DFT results

AsBrV (P3m1, no. 156) by PBE+D3(BJ) -> density of states within about 0.2 eV of the Fermi level 0.714 states/eV per atom, mean Fermi velocity 2.242 10⁵ m/s, spin polarisation near the Fermi level 21.09 %, largest spin moment on one atom 0.674 μB
CGa (P6₃/mmc, no. 194) by PBE -> density of states within about 0.2 eV of the Fermi level 0.396 states/eV per atom